Calculated properties

We ran RPBE on Y3SiTe2 (131) (C2/m) (remark: on (131), next to Si and Y) and found that its dissociative adsorption barrier of gas-phase N2 (RPBE) is 1.05 eV and its DFT-RPBE energy of side-by-side N2 dissociation products is -1.90 eV.

We ran RPBE on the (10-12) surface plane of Zr-Co-Ga compound Zr2Co3Ga (P63/mmc) (remark: on (10−12), with the saddle 0.20 eV below the gas) and found that its dissociative adsorption barrier of gas-phase N2 (RPBE) is 0.00 eV.